RuI3 in R-3, sheet, 3 layers / LDA / vacuum work function 5.4 eV